[r2SCAN+rVV10] ZrO2 with the monoclinic P21/c crystal structure, +1% biaxial strain relative to the polar phase's (101) plane, lowest-energy orientation for this phase: CN_eff(Zr) = 6.5, average bond distance of Zr to its bonded neighbors = 2.141 Å, CN_eff(O) = 3.3, average bond distance of O to its bonded neighbors = 2.138 Å